DFT results

According to PET-OMat-S (machine-learned potential), a Fe dopant on a Pd site in Mg₃Pd₃In (R3̄m, No. 166) (1 out of 12) has a substitution energy of 2.21 eV.
According to HSE06, a S dopant on an O site (6-fold site) in Ba₃SrTa₂O₉ (P3̄m1, No. 164) (1 out of 27) (remark: doubtful: it includes the strain energy of another functional's geometry) has a substitution energy of 2.65 eV.
According to MS-B86bl, Ca substituting for Mg (site 2 of 2) in Mg3Zn4O7 (Imm2) (1 in 6) (remark: doubtful: it includes the strain energy of another functional's geometry) has a substitution energy of 0.08 eV.
At the r2SCAN+SOC level, a S dopant on a N site in In₅N₂As₃ (Cm, No. 8) (1 out of 6) (remark: doubtful: it includes the strain energy of another functional's geometry) shows a substitution energy of -1.71 eV.
At the HSE06 level, a Tl dopant on a Ga site in ZrAuGaSn (Pmmm, No. 47) (1 out of 8) (remark: doubtful: it includes the strain energy of another functional's geometry) shows a substitution energy of 0.94 eV.
At the PET-MAD-S 1.6 (machine-learned potential) level, Cd substituting for Ga (site 1 of 3) in InGa6Sb7 (P1) (1 in 12) shows a substitution energy of 0.40 eV.
According to PBEsol, W substituting for Nb in NbAu (Cmme) (1 in 16) has a substitution energy of 0.65 eV.
At the r2SCAN level, a Ni dopant on a Pt site in Ca₂Pt₃Sn (R3̄m, No. 166) (1 out of 12) shows a substitution energy of 1.20 eV.
According to PBEsol, Bi substituting for Sb in GaAl3Sb4 (I-42m) (1 in 20) has a substitution energy of 0.47 eV.
According to HSE06, an As dopant on a Ti site in cubic dititanium carbide (1 out of 32) has a substitution energy of 3.46 eV.
According to AM05, an Al dopant on a Zn site in Sr₂ZnO₃ (C2/c, No. 15) (1 out of 4) (remark: doubtful: it includes the strain energy of another functional's geometry) has a substitution energy of -1.81 eV.
According to HSE06, a Hg dopant on a Zn site in ZnSn₂ (Fm3̄m, No. 225) (1 out of 8) has a substitution energy of 0.21 eV.
According to PBEsol, an Y dopant on a Ti site in Ti₂Ag (I4/mmm, No. 139) (1 out of 18) has a substitution energy of 0.77 eV.
At the PBEsol level, Cu substituting for Ru in Ru (Fm-3m) (1 in 27) shows a substitution energy of 0.47 eV.
According to PBEsol, a Ga dopant on a Si site in Ba₂SiS₄ (barium thiosilicate) (P2₁/m, No. 11) (1 out of 4) (remark: doubtful) has a substitution energy of 1.67 eV.
According to HSE06, an Ag dopant on a Zn site in Sc₄ZrZn (P4/mmm, No. 123) (1 out of 4) has a substitution energy of 0.43 eV.
At the PBEsol level, Cl substituting for S in a sheet of YSI (1 in 12) shows a substitution energy of 0.78 eV.
According to SevenNet-0 (machine-learned potential), Sb substituting for Y in AlB2-type YB2 (P6/mmm) (1 in 18) has a substitution energy of 1.77 eV.
At the rMS-RPBEl level, a P dopant on a Sb site in CoZnSb (F4̄3m, No. 216) (1 out of 8) (remark: doubtful: it includes the strain energy of another functional's geometry) shows a substitution energy of 0.08 eV.
At the PET-OMat-S (machine-learned potential) level, a Mo dopant on a Ta site in TaFe₄Zn (F4̄3m, No. 216) (1 out of 4) shows a substitution energy of 0.90 eV.
According to LDA, a Si dopant on a Cu site in Cu₂SnTe₃ (Cm, No. 8) (1 out of 10) (remark: doubtful: it includes the strain energy of another functional's geometry) has a substitution energy of 1.34 eV.
At the r2SCAN level, Se substituting for S in HgGe2S2 (R-3m) (1 in 14) shows a substitution energy of 0.07 eV.
According to PBEsol, a B dopant on a Si site (site 3 of 4) in Ge₅Si₂ (Cm, No. 8) (1 out of 12) (remark: doubtful) has a substitution energy of 0.84 eV.
According to PET-OMat-S (machine-learned potential), a Bi dopant on a Pb site (site 1 of 4) in ordered PbS₀.₇₅Te₀.₂₅ (Pm, No. 6) (1 out of 16) (remark: doubtful: it includes the strain energy of another functional's geometry) has a substitution energy of 0.80 eV.
According to r2SCAN+rVV10, a W dopant on a Co site in D019 MoCo₃ (1 out of 18) (remark: doubtful: it includes the strain energy of another functional's geometry) has a substitution energy of 0.92 eV.
According to r2SCAN, S substituting for O in BaWO4 (C2/c) (1 in 16) has a substitution energy of 3.06 eV.
According to PBEsol, an Al dopant on an In site in TlCu₂InCl₆ (R3̄, No. 148) (1 out of 4) has a substitution energy of -1.45 eV.
According to HSE06, a Zn dopant on an Al site (10-fold site) in ScV₄Al₈ (I4/mmm, No. 139) (1 out of 16) has a substitution energy of 0.76 eV.
At the HSE06 level, a W dopant on a Mo site in TiV₂MoN₄ (P3m1, No. 156) (1 out of 4) shows a substitution energy of 0.08 eV.
According to PBEsol, a Ti dopant on a Si site in C40 molybdenum disilicide (1 out of 18) has a substitution energy of 0.66 eV.
At the r2SCAN+rVV10 level, a Mn dopant on a Mo site in TaWMo₂N₄ (P3̄m1, No. 164) (1 out of 8) shows a substitution energy of 0.04 eV.
According to MACE-MPA-0 (machine-learned potential), a Hg dopant on a Zn site (12-fold site) in BaZn₆Si₂ (P4/mmm, No. 123) (1 out of 24) (remark: doubtful: it relaxed to a cell whose proportions differ from the given one's by over 8%) has a substitution energy of 0.15 eV.